First-principles data

1. indium aluminum arsenide InAl₃As₄ (P4̄3m), rhodium atom occupying an indium lattice site, ordered alloy: DD-RSH-CAM Rh–As nearest-neighbour bond length for charge +2 2.37 angstrom, off-center distance of the Rh dopant, charge state +2 0.03 angstrom, Rh–As nearest-neighbour bond length for charge +1 2.39 angstrom, off-center distance of the Rh dopant, charge state +1 0.07 angstrom, Rh–As nearest-neighbour bond length for charge 0 2.43 angstrom, off-center distance of the Rh dopant, charge state 0 0.01 angstrom